Computed values

## tetragonal BiOBr [P4/nmm]
r2SCAN+D3(BJ) results
calculated direct band gap: 2.771 eV
experiment: smallest direct gap 3.0 eV (293 K, optical absorption)

## AlCdF5 [Immm]
DFT-r2SCAN results
E_form: -3.27 eV/atom

## Ca2YSbO6 [Fm-3m]
MACE-MPA-0 (machine-learned potential) results
mean atomic volume: 14.4 Å^3/atom

## AuBi8Rh2Zn [I4/mmm]
PET-OMat-S (machine-learned potential) results
compression modulus: 61 GPa